Calculated properties

indium phosphide (InP), manganese substituting for indium, charge -1, spin 5/2, about Td symmetry, nucleus: In with 4 P at 2.55 to 2.56 Å, 7.22 Å from the atom with the most spin, mean of 12 alike by HSE06 (remark: the isotropic part lacks core polarization) -> ¹¹⁵In hyperfine A-tensor eigenvalue with the smallest absolute value 0.91 MHz, indium-115 hyperfine tensor eigenvalue with the second-largest absolute value 0.93 MHz, principal ¹¹⁵In hyperfine coupling constant of largest magnitude 1.06 MHz
bixbyite In2O3 (Ia-3), Ga on In's site next to Mo on In's site, charge +2, spin 1/2, on the In site with 6 O at a mean 2.19 Å and the In site with 6 O at a mean 2.19 Å, about C1 symmetry, nucleus: In with 6 O at 2.14 to 2.34 Å, 3.39 Å from the atom with the most spin by HSE06 (remark: the isotropic part lacks core polarization) -> ¹¹⁵In hyperfine A-tensor eigenvalue with the smallest absolute value 58.9 MHz, indium-115 hyperfine tensor eigenvalue with the second-largest absolute value 59.0 MHz, principal ¹¹⁵In hyperfine coupling constant of largest magnitude 61.9 MHz